DFT results

When the hydrogen–cadmium complex (H_i–Cd_Ga) in wurtzite GaN (charge 0, atom: N with 3 Ga at 1.90 to 1.91 Å and 1 Cd at 2.16 Å, 2.2 Å from the defect) is calculated with r2SCAN ΔSCF (remark: such values missed their lab check), the core-level N 1s binding-energy shift (relative to the perfect crystal) is -0.54 eV, the initial-state part of the N 1s shift (relative to the perfect crystal) is -0.49 eV and the final-state (screening) part of the N 1s shift (relative to the perfect crystal) is -0.05 eV.
When an N atom (bonded to 3 Ga at 1.84 to 1.87 Å; 2.0 Å from the defect's centre; 4.2 Å into the GaN from the interface at the Ga face (0001) of GaN) at a Ga vacancy (charge +2; spin moment 1 μB; 3.4 Å into the GaN from the interface at the Ga face (0001) of GaN) in a stack of Al2O3/GaN(0001) is calculated with HSE06 ΔSCF (remark: atoms' shifts narrowly missed their lab check; one small model of the interface; the glass has partly ordered; the mean of any spin-split line; includes a wider rearrangement of the stack; atoms move off their sites; not converged with the cell's size), the core-level N 1s binding-energy shift (relative to the mean line inside the GaN without the defect) is -1.32 eV.
When an N atom (in Cl3H2NW; bonded to 2 H and W) of the adsorbed product of the step O-WCl4* + NH3 → O-WCl3(NH2)* + HCl (earlier: WCl5 binds at O-H and loses Cl as HCl) on α-cristobalite SiO2(101) with 4.9 single silanols per nm² (coverage 0.61 per nm²) is calculated with PBEsol ΔSCF on r2SCAN+rVV10 geometries (remark: not checked against measurements; the product may have lower forms), the core-level N 1s binding-energy shift (relative to N bonded to 3 H in gaseous NH3) is -1.17 eV.
We ran PBEsol ΔSCF on r2SCAN+rVV10 geometries on an N atom (bonded to H, C and Si, and to Si of the surface) of intact adsorbed SiH2(NHtBu)2 on bare, unpassivated (001) surface of the C54 polymorph of TiSi2 (adsorbate coverage of 0.64 per nm²) (remark: not checked against measurements; the thin slab distorts; the surface is metastable, as it has a lower form; at best metastable, as a reacted form is lower) and found that its core-level N 1s binding-energy shift (relative to N bonded to H, C and Si in gaseous SiH2(NHtBu)2, after adding the adsorbate-free surface's work function) is -0.63 eV.
When an N atom (bonded to 3 Si at 1.68 to 1.77 Å; bonded to the added Si; 6.5 Å into the amorphous Si3N4 from the other interface) at interstitial Si (charge 0; 6.6 Å into the amorphous Si3N4 from the interface) in a stack of SiO2 with an underlying Si3N4 layer is calculated with r2SCAN ΔSCF on HSE06 geometries (remark: atoms' shifts narrowly missed their lab check; one small model of the interface; includes a wider rearrangement of the stack; a bond of the stack has broken; not converged with the cell's size), the core-level N 1s binding-energy shift (relative to the mean line inside the amorphous Si3N4 without the defect) is -0.61 eV.
We ran r2SCAN ΔSCF on r2SCAN+rVV10 geometries on an N atom (in NH2; bonded to 2 H, and to In of the surface) of the adsorbed product of the step NH3 → NH2* + H* (NH3 dissociates at a bond to H) on bare InP(110) (coverage 0.68 per nm²) (remark: not checked against measurements; the product may have lower forms) and found that its core-level N 1s binding-energy shift (relative to N bonded to 3 H in gaseous NH3) is -3.99 eV, its initial-state part of the N 1s shift (relative to N bonded to 3 H in gaseous NH3) is -0.44 eV and its final-state (screening) part of the N 1s shift (relative to N bonded to 3 H in gaseous NH3) is -3.55 eV.
We ran r2SCAN ΔSCF on r2SCAN+rVV10 geometries on an N atom (in C11H24N3Zr; bonded to 2 C and Zr; one of 2 alike) of reacted ZrCp(NMe2)3 (turned into C11H24N3Zr (with H from the slab, on O)) on Si0.5Ge0.5(100), with OH on each dimer's Si and H on its Ge, on alternate sides of the row (coverage 0.82 per nm²) (remark: not checked against measurements; one random arrangement of the alloy; other products may be lower) and found that its core-level N 1s binding-energy shift (relative to N bonded to 2 C and Zr in gaseous ZrCp(NMe2)3, a mean over 3 such atoms) is -1.05 eV, its initial-state part of the N 1s shift (relative to N bonded to 2 C and Zr in gaseous ZrCp(NMe2)3, a mean over 3 such atoms) is 0.19 eV and its final-state (screening) part of the N 1s shift (relative to N bonded to 2 C and Zr in gaseous ZrCp(NMe2)3, a mean over 3 such atoms) is -1.24 eV.
When an N atom (bonded to 5 Ta at 2.11 to 2.28 Å; 2.5 Å from the defect's centre; in the electrode's outer plane) at interstitial O (1.9 Å into the amorphous HfO2 from the electrode's outer plane) in a stack of a-HfO2 between two TaN(001) contacts (4.8 extra O/nm²) is calculated with PBEsol ΔSCF on r2SCAN geometries (remark: atoms' shifts narrowly missed their lab check; one small model of the interface; the stack has a lower, rebuilt form; includes a wider rearrangement of the stack), the core-level N 1s binding-energy shift (relative to the same atom without the defect) is -0.34 eV, the initial-state part of the N 1s shift (relative to the same atom without the defect) is -0.45 eV and the final-state (screening) part of the N 1s shift (relative to the same atom without the defect) is 0.11 eV.